Compound  Symmetry  Method  Calculated bandgap [eV]
Hf₃TaSe₈  P-3m1  rev-vdW-DF2  0.00